DFT results

When a neutral In-site vacancy (site 4 of 5) in Ba₂AgIn₇ (P-4m2) (30-atom simulation cell, with respect to the elemental phases) is calculated with DFT-r2SCAN (remark: doubtful: a label or description may not fit the structure that was computed), the formation enthalpy is 1.0 eV.
We ran OFR2 on a neutral Ta-on-Nb antisite in TaNbO5 (P2/m) (28-atom cell, from the pure elements) (remark: doubtful: it includes the strain energy of another functional's geometry) and found that its formation enthalpy is -0.6 eV.